{"compound": "Li4OBr2", "space_group": "I4/mmm", "system": "+0.75% uniaxial strain along [110]", "method": "PBEsol", "lowest zone-centre optic mode frequency (negative when imaginary) [1/cm]": 86.08}
{"compound": "A15 V3Au", "space_group": "Pm-3n", "method": "LDA", "lowest zone-centre optic mode frequency (negative when imaginary) [1/cm]": 85.16}